Calculations on the reaction Ru(acac)* → Ru(CH3C(O)CHC(CH2)O)* + H* on Ru(0001) (acac: acetylacetonate) with r2SCAN+rVV10//rev-vdW-DF2 (remark: this method puts whole depositions too far uphill) yield a surface reaction energy ΔE, each adsorbate in its own cell of -0.91 eV.
With r2SCAN+rVV10//rev-vdW-DF2, we obtain for the reaction MoH2(EtCp)2* → MoH2(cyclo[C(CHCH3)CHCHCHCH])(EtCp)* + H* on Mo(110) (remark: this method puts whole depositions too far uphill) a surface reaction energy ΔE, each adsorbate in its own cell of -0.90 eV.